DFT results

compound	symmetry	system	theory	remark	result
NiAs-type MgS	-	-	hybrid DFT (HSE06)	-	calculated smallest direct gap 4.690 eV; ΔE relative to the ZB phase 5.56 meV atom⁻¹
rhombohedral GeMg3O4	R-3m	-	hybrid DFT (HSE06)	-	calculated energy band gap 2.63 eV
trigonal Zn3Se2Te	P3m1	-	Stillinger-Weber (force field)	-	frequency of the lowest Γ-point optical mode (negative values denote imaginary frequencies) 61.52 1/cm
tetragonal Ba5Sb2OTe	P4/mmm	-	DFT (LDA)	doubtful: it includes the strain energy of another functional's geometry	E_f -1.60 eV/atom
Fe2S3	C2/m	-	BLYP	-	electronic DOS in a window of about ±0.2 eV centered on the Fermi energy 0.841 states/eV per atom; near-EF spin polarization -41.58 %
ScAuLiAl	F-43m	-	DFT (r2SCAN)	-	K0 99 GPa
trigonal Rh2In2Sn	P-3m1	-	DFT (r2SCAN)	-	E_f -0.48 eV/atom
stannite-type CuMn2InSe4	-	uniaxial strain ε = -0.5% along [110]	hybrid DFT (HSE06)	-	net magnetization 0.00 μB per atom